* YMg2Zn (F-43m): r2SCAN meta-GGA imaginary dielectric function ε_2 (interband only) at 0.5 eV 3.9, imaginary dielectric function ε_2 (interband only) at 0.75 eV 9.9, imaginary dielectric function ε_2 (interband only) at 1 eV 19, imaginary dielectric function ε_2 (interband only) at 1.25 eV 30, imaginary dielectric function ε_2 (interband only) at 1.5 eV 22, imaginary dielectric function ε_2 (interband only) at 2 eV 19
* orthorhombic LaIrZn2 (Cmcm, orthorhombic): r2SCAN meta-GGA imaginary dielectric function ε_2 (interband only) at 0.5 eV 43, imaginary dielectric function ε_2 (interband only) at 0.75 eV 38, imaginary dielectric function ε_2 (interband only) at 1 eV 27, imaginary dielectric function ε_2 (interband only) at 1.25 eV 21, imaginary dielectric function ε_2 (interband only) at 1.5 eV 23, imaginary dielectric function ε_2 (interband only) at 2 eV 18
* Ca5In2 (Ibam): r2SCAN meta-GGA imaginary dielectric function ε_2 (interband only) at 0.5 eV 31, imaginary dielectric function ε_2 (interband only) at 0.75 eV 33, imaginary dielectric function ε_2 (interband only) at 1 eV 32, imaginary dielectric function ε_2 (interband only) at 1.25 eV 30, imaginary dielectric function ε_2 (interband only) at 1.5 eV 29, imaginary dielectric function ε_2 (interband only) at 2 eV 15
* cubic NdNi4Cd (F-43m, cubic): r2SCAN meta-GGA imaginary dielectric function ε_2 (interband only) at 3 eV 10, imaginary dielectric function ε_2 (interband only) at 5 eV 9.2